{"formula": "amorphous SiO2 surface model (OH coverage = 4.1 nm⁻²)", "case": "band of the symmetric Si-Cl stretch of Cl bonded to Si (one mode per cell) at the reacting site after the step O-H* + Si2Cl6 → O-Si(SiCl3)Cl2* + HCl (SiCl3 = trichlorosilyl), 1.5 nm² cell", "xc": "r²SCAN+rVV10", "remark": "not checked against measurements; one small patch, and a learned potential made the glass; the product may have lower forms; less sure, as it couples to atoms that were held", "infrared intensity I⊥ (per cell, field perpendicular to the surface plane) [km/mol]": 25}
{"formula": "β-Si3N4(0001) with 6.0 NH2 and 6.0 NH per nm²", "case": "band of the N-H stretch of NH bonded to two Si (the higher in wavenumber of 2 such; one mode per cell) at the reacting site after the step N-H* + Hf(OMe)4 → N-Hf(OMe)3* + MeOH, 1.5 nm² cell", "xc": "PBEsol", "remark": "not checked against measurements; the product may have lower forms", "infrared intensity I⊥ (per cell, field perpendicular to the surface plane) [km/mol]": 4.2}
{"formula": "α-Al2O3(0001) (hydroxylated, bridging OH: 15.3 nm⁻²)", "case": "band of the bend of OH bonded to two Al (one mode per cell) at the reacting site after the step O-HfCl3* + H2O → O-HfCl2(OH)* + HCl (earlier: HfCl4 binds at O-H and loses Cl as HCl), 1.4 nm² cell", "xc": "PBEsol", "remark": "not checked against measurements; the product may have lower forms; rough, from few k-points", "IIR per cell (in-plane, x + y) [km/mol]": 310}
{"formula": "otherwise hydrogen-terminated Ge(110) surface", "case": "band of the antisymmetric stretch of H bonded to Ge and Si (one mode per cell) at the reacting site after the step SiH3* → SiH* + H2(g) (at two bonded surface atoms (Ge-SiH3 and Ge-H)), 1.4 nm² cell", "xc": "PBEsol", "remark": "not checked against measurements; the product may have lower forms", "infrared intensity I⊥ (per cell, field perpendicular to the surface plane) [km/mol]": 18}
{"formula": "clean Si(111)-2×2 with adatoms", "case": "band of the Si-Si stretch of SiH2 bonded to two Si (mixed with the Si-Si stretch of SiH3 bonded to Si; motion of the slab's own bonds; one mode per cell) at the reacting site after the step Si2H6(g) → Si2H5* + H* (at an adatom and the nearest rest atom (bare Si and bare Si)), 1.5 nm² cell", "xc": "PBEsol", "remark": "not checked against measurements; the product may have lower forms; rough, from few k-points", "IIR per cell (in-plane, x + y) [km/mol]": 10}
{"formula": "GaN(0001) with Ga on-top site coverages θ(OH) = 0.75 and θ(H2O) = 0.25", "case": "band of the wag of OH2 bonded to Ga (mixed with the bend of OH bonded to Ga; the lower in wavenumber of 2 such; one mode per cell), 1.0 nm² cell", "xc": "PBEsol", "remark": "not checked against measurements; the slab has an unscreened polarization field", "infrared intensity I⊥ (per cell, field perpendicular to the surface plane) [km/mol]": 42}
{"formula": "hydrogen-covered (100) face of Si0.5Ge0.5 (2×1 phase, one H bound to each dimer atom)", "case": "band of the Ge-H stretch of GeH bonded to Ge and two Si (one mode per cell) at the reacting site after the step Si-H* + MoO2Cl2 → Si-MoO2Cl* + HCl, 1.2 nm² cell", "xc": "PBEsol", "remark": "not checked against measurements; one random arrangement of the alloy; the product may have lower forms", "infrared intensity I⊥ (per cell, field perpendicular to the surface plane) [km/mol]": 6.6}
{"formula": "(001) facet of monoclinic HfO2 hydroxylated to 7.6 bridging OH sites per nm²", "case": "band of the O-H stretch of OH bonded to two Hf (4 modes per cell) at the reacting site before the step O-H* + HfCl4 → O-HfCl3* + HCl, 1.1 nm² cell", "xc": "rev-vdW-DF2", "remark": "not checked against measurements", "infrared intensity I⊥ (per cell, field perpendicular to the surface plane) [km/mol]": 43}
{"formula": "pristine Mo(110)", "case": "band of the wag of CH2 bonded to C and S (mixed with the rock of CH3 bonded to C; one mode per cell) at the reacting site after the step EtSH → SEt* + H* (EtSH dissociates at a bond to H), 1.1 nm² cell", "xc": "PBEsol", "remark": "not checked against measurements; the product may have lower forms", "infrared intensity I⊥ (per cell, field perpendicular to the surface plane) [km/mol]": 5.8}
{"formula": "H-covered In0.5Ga0.5P(001)-2×2", "case": "band of the antisymmetric P-H stretch of PH2 bonded to P (one mode per cell) at the reacting site after the step PH3(g) + H* → PH2* + H2(g) (at a surface P atom; with one H on each dimer), 1.3 nm² cell", "xc": "PBEsol", "remark": "not checked against measurements; the product may have lower forms", "infrared intensity I⊥ (per cell, field perpendicular to the surface plane) [km/mol]": 0.8}
{"formula": "pristine Ru(0001)", "case": "band of the Ru-S stretch of S bonded to C and three Ru (the lower in wavenumber of 2 such; one mode per cell) at the reacting site after the step EtSH → SEt* + H* (EtSH dissociates at a bond to H), 1.0 nm² cell", "xc": "rev-vdW-DF2", "remark": "not checked against measurements; the product may have lower forms", "infrared intensity I⊥ (per cell, field perpendicular to the surface plane) [km/mol]": 0.1}
{"formula": "AlN(10-10) with NH2 and H coadsorbed one per site on all first-layer Al and N atoms respectively", "case": "band of the scissor of NH2 bonded to Al and Hf (one mode per cell) at the reacting site after the step N-H* + Hf(NMe2)4 → N-Hf(NMe2)3* + HNMe2, 0.9 nm² cell", "xc": "PBEsol", "remark": "not checked against measurements; the product may have lower forms; rough, from few k-points", "IIR per cell (in-plane, x + y) [km/mol]": 32}